Simulation summary

tetragonal Co2CuIn2 in I4/mmm, no. 139 | PBEsol | magnetic moment per atom: 0.6 μ_B/atom
tetragonal CrPt9Ag2 in P4/mmm, no. 123, AFM, alternating (001) planes | r2SCAN | mean atomic volume: 15 Å^3/atom